Co (cobalt) (No. 225), Ag impurity on the (111) surface, unreconstructed stepped (332) surface, 11.3 Å wide terraces, close-packed B steps with triangular microfacets, one first-layer Co at the terrace center replaced by Ag every 7.3 Å parallel to the step by RPBE on rescaled PBEsol geometries => magnetic moment on the Ag atom 0.0 μB